Computed values

MoIr(10-10) surface (R-3m, #166), t_film = 6.3 Å by revPBE → electron work function 4.0 eV
NbC (I4/mmm, #139), Nb-site Ta (Ta_Nb), doped at 1 in 16, biaxially strained by +0.75% in the (001) plane by DFT-PBE → substitution energy E_sub -0.1 eV